Simulation summary

Formula & Space group & System & Theory & Remark & Calculated electronic band gap [eV] & experiment \\
\hline
C6GeSi5 & No. 156 & P = 4 GPa & HSE06@PBE & - & 2.7 & - \\
TiMo2TaS8 & Pmm2 & - & r²SCAN & - & 0.0 & - \\
ordered BiSbSe1.5Te1.5 & No. 8 & - & r²SCAN+rVV10 & - & 0.2 & - \\
ordered Sc0.75Al0.25N & No. 166 & -2.4% uniaxial strain parallel to [0001] & GGA-PBEsol & - & 0.0 & - \\
silicon diselenide (SiSe2) & No. 194 & - & HSEsol & - & 0.0 & SiSe2 (phase not stated): band gap = 2.4 eV \\
sphalerite (zinc sulfide) & - & (111) plane strained biaxially by -0.5% & GGA-PBE & - & 2.2 & unstrained ZnS (zincblende, F-43m): band gap = 3.54 eV (300 K, direct) \\
cubic calcium fluoride & - & - & rSCAN & - & 7.7 & band gap = 12.0 eV (approximate value) \\
ordered Ge0.25Si0.75 & No. 156 & (0001) plane strained biaxially by +3% & GW (G₀W₀@PBE) & - & 0.6 & - \\
AlAs3Ga2 & No. 8 & ordering with Cm symmetry, 50% of pairs unlike & GGA-PBE & - & 0.6 & - \\
cubic strontium zirconate & No. 221 & - & rSCAN & - & 3.9 & - \\
LiSb3O8 & P21/c & - & r²SCANh & - & 2.6 & - \\
B1 magnesium selenide & - & - & HSE06@PBE & - & 2.7 & MgSe (zinc blende, F-43m): band gap = 4.05 eV (300 K) \\
Ir2PdPt3Si3 & No. 38 & - & r²SCAN & - & 0.0 & - \\
HfPtSe4 & No. 10 & (100) plane strained biaxially by -3.6% & HSE06 & doubtful: the run may have ended in a false, metastable or unconverged electronic or spin state & 0.0 & - \\
VSnSe4 & P2/m & -4.5% uniaxial strain along [010], other dimensions held & rVV10 & - & 0.0 & - \\
N5Sc3Y2 & No. 12 & (100) plane strained biaxially by +3% & LDA & - & 0.0 & - \\
O8SiTi3 & No. 10 & biaxially strained by -3.6% in the (001) plane, cell otherwise fixed & GFN1-xTB (tight binding) & - & 1.4 & - \\
PSe3Sn & No. 14 & -1% uniaxial strain parallel to [100] & GGA-PBE & - & 1.3 & unstrained PSe3Sn (P21/c): band gap = 1.73 eV (single crystal) \\
ordered SnS0.5Se1.5 & No. 164 & (0001) plane strained biaxially by -1% & LDA (VWN) & doubtful: the k-points may have missed a band edge, or a crossing of bands & 0.5 & - \\
aluminum niobate (AlNbO4) & No. 13 & - & GGA-PBE & - & 3.3 & - \\
CoNiRuSi6 & No. 156 & P = 15 GPa & r²SCAN+rVV10 & - & 0.0 & - \\
In4AlP4As & Cm & on the lattice of In4AlP4Sb & TPSS & - & 0.5 & - \\
anatase-type tin dioxide & - & +3% axial strain along [001] at fixed cross-section & LDA (VWN) & - & 1.4 & SnO2 (P42/mnm): band gap = 3.7 eV (n-type) \\
WO3 & Pm-3m & +1% uniaxial strain along [001] & GGA-PBE & - & 0.6 & unstrained WO3 (P21/c): band gap = 2.7 eV \\
HfZr2TiO8 & Pm & -2.25% biaxial strain in the (100) plane, other dimensions held & GGA-PBE & - & 3.2 & - \\
AgLiO6Ta2 & No. 146 & - & GW (G₀W₀@PBE) & - & 3.7 & - \\
ordered Sn0.25Ge0.5Si0.25O2 & No. 47 & (001) plane strained biaxially by -0.75% & PBE0@PBE & - & 4.1 & - \\
IGZO (InGaZnO4) & No. 160 & (0001) plane strained biaxially by +0.75% & GGA-PBE & - & 1.1 & unstrained InGaZnO4 (phase not stated): band gap = 3.4 eV \\
SSeTi & - & 2D sheet, +1.2% equibiaxial in-plane strain & GGA-PBE & - & 0.0 & - \\
lanthanum hexaboride (LaB6) & No. 221 & strained +3% in shear between [110] and [001] & rev-vdW-DF2 & - & 0.0 & - \\
Li12Mn4SO11 & Amm2 & - & HSE06 & not the ground state & 1.5 & - \\
Si4TaTi2Zr & No. 65 & biaxially strained by -2.25% in the (001) plane, cell otherwise fixed & GGA-PBEsol & - & 0.0 & - \\